Compound  Symmetry  System  Method  Remark  E_vac − EF [eV]
VHfS2Se2  -  sheet  LDA  -  5.61
Ni3Pt4Fe2(110) surface  No. 12  10.2 Å thin film  PBEsol  -  4.87
Ni7Si3  C2/m  (100) surface, 6.0 Å film  r2SCAN  -  4.82
plutonium oxyfluoride(100) surface  No. 129  9.8 Å thin film  rMS-RPBEl  doubtful  2.01
Ir2Rh  P-3m1  (0001) surface, 13.2 Å film  r2SCAN+SOC  -  5.53
Al5Rh6Mn(010) surface  No. 65  12.6 Å thin film  HSE12s  -  4.76
GaCoMo(110) surface  No. 216  7.9 Å thin film  PBEsol  -  4.53
Ag6Au7(10-11) surface  No. 166  4.6 Å thin film  vdW-DF-C09  -  4.86
Nb5Ir4Pd  P4/mmm  (101) surface, 5.6 Å film  r2SCAN  -  4.17
CuPtZr4  -  (100) film, around 10 Å in thickness  r2SCAN  -  3.27
arsenopyrite-type iridium pernitride(010) surface  -  9.8 Å thin film  r2SCAN  -  4.82
Ru3Nb2Ti(10-10) surface  No. 164  3.8 Å thin film  r2SCAN  -  3.93
W3GeSi5(110) surface  No. 107  6.8 Å thin film  HSE06  -  4.38
GaOsNbMg(110) surface  No. 216  11.0 Å thin film  r2SCAN  -  4.20
In2Au4Sb(10-11) surface  No. 166  9.3 Å thin film  HSE06  doubtful: the cells may differ in a second way, such as a distortion that only some of them made, so their differences needn't come from the stated change  4.55
SnNb2Hf(010) surface  No. 11  5.4 Å thin film  PBEsol  -  3.93